Simulation summary

Crystal & System & Functional & Remark & Surface-normal kinetic energy of the escaping fragment at 98.8 fs [eV] & Surface-normal kinetic energy of the escaping fragment at 118.3 fs [eV] & Surface-normal kinetic energy of the escaping fragment at 140.8 fs [eV] & Surface-normal kinetic energy of the escaping fragment at 163.3 fs [eV] & Surface-normal kinetic energy of the escaping fragment at 188.8 fs [eV] & Surface-normal kinetic energy of the escaping fragment at 214.3 fs [eV] \\
\hline
a-HfO₂, initially bare, after adding HCl at 0.8 nm⁻² & recoil ejection of HfCl from the surface, 25.37 eV kick of the HfCl group as a whole away from the surface along its normal, attached through 5 Hf-O bonds, Hf 2.21 Å below the topmost atom, 1.19 nm² cell at 0 K, one trajectory, fragment = kicked atoms with any co-departing ligands, minus dropped ones & r2SCAN molecular dynamics & may be off, as the trajectory didn't conserve energy well; a learned potential made the glass & 7.64 & 6.87 & 5.24 & 4.80 & 4.24 & 3.94 \\